First-principles data

MnFeRuO6 in Pmn21 | r2SCAN+U | density ρ 5.62 g/cm³ | formation energy ΔE_cp relative to the most competing phases 17 meV/atom | electronic DOS g(E_F) 0.15 per eV per atom
AsBrO4Te in P4/n, No. 85 | r2SCAN+rVV10 | density ρ 4.39 g/cm³ | formation energy ΔE_cp relative to the most competing phases 73 meV/atom | cohesion energy 3.64 eV/atom
AgCu2In3 in P-4m2, No. 115 | DFT-r2SCAN | density ρ 8.56 g/cm³ | formation energy ΔE_cp relative to the most competing phases 42 meV/atom | cohesion energy 3.00 eV/atom | electronic DOS g(E_F) 0.26 per eV per atom
AlBa2MnN3 in P6_3mc, No. 186 | DFT-r2SCAN | density ρ 4.65 g/cm³ | formation energy ΔE_cp relative to the most competing phases 230 meV/atom | cohesion energy 4.39 eV/atom | electronic DOS g(E_F) 0.27 per eV per atom
N2NiTa in C2/m, No. 12 | DFT-r2SCAN | density ρ 9.10 g/cm³ | formation energy ΔE_cp relative to the most competing phases 206 meV/atom | cohesion energy 6.19 eV/atom | electronic DOS g(E_F) 0.03 per eV per atom
GaMn2Zn in P4/mmm, No. 123 | DFT-r2SCAN | density ρ 7.14 g/cm³ | cohesion energy 2.84 eV/atom | electronic DOS g(E_F) 0.421 per eV per atom
Cr3O8 in P4_2/mcm, No. 132 | r2SCAN+U | density ρ 2.08 g/cm³ | formation energy ΔE_cp relative to the most competing phases 183 meV/atom
AsFeOSr in P4/nmm, No. 129 | DFT-r2SCAN | density ρ 4.70 g/cm³ | formation energy ΔE_cp relative to the most competing phases 207 meV/atom | cohesion energy 4.38 eV/atom | electronic DOS g(E_F) 0.50 per eV per atom
Ag2CuO4Sb in P-1, No. 2 | r2SCAN+rVV10 | density ρ 6.82 g/cm³ | formation energy ΔE_cp relative to the most competing phases 193 meV/atom | cohesion energy 3.84 eV/atom | electronic DOS g(E_F) 0.33 per eV per atom
BiCo2Se5Y in P1, No. 1 | r2SCAN+rVV10 | density ρ 6.25 g/cm³ | formation energy ΔE_cp relative to the most competing phases 71 meV/atom | cohesion energy 4.17 eV/atom
CoGaGe2 in P-3m1, No. 164 | DFT-r2SCAN | density ρ 6.80 g/cm³ | formation energy ΔE_cp relative to the most competing phases 18 meV/atom | cohesion energy 3.92 eV/atom | electronic DOS g(E_F) 0.38 per eV per atom
CuMoO6Ti2 in R3, No. 146 | r2SCAN+U | density ρ 5.31 g/cm³ | formation energy ΔE_cp relative to the most competing phases 103 meV/atom
AlRhSr in P3m1, No. 156 | DFT-r2SCAN | density ρ 4.44 g/cm³ | formation energy ΔE_cp relative to the most competing phases 4 meV/atom | cohesion energy 4.38 eV/atom | electronic DOS g(E_F) 0.33 per eV per atom
W3Co2Al in P4/mmm | DFT-r2SCAN | density ρ 14.15 g/cm³ | formation energy ΔE_cp relative to the most competing phases 209 meV/atom | cohesion energy 6.13 eV/atom | electronic DOS g(E_F) 0.40 per eV per atom
Pd3S in Cmcm, No. 63 | DFT-r2SCAN | density ρ 9.24 g/cm³ | formation energy ΔE_cp relative to the most competing phases -5 meV/atom | cohesion energy 4.08 eV/atom | electronic DOS g(E_F) 0.25 per eV per atom; vs experiment: Pd3S (Ama2): density 9.57 g/cm³ (single crystal, calculated from measured cell, X-ray)
AlO5ScSi in Pnma, No. 62 | DFT-r2SCAN | density ρ 3.13 g/cm³ | cohesion energy 6.66 eV/atom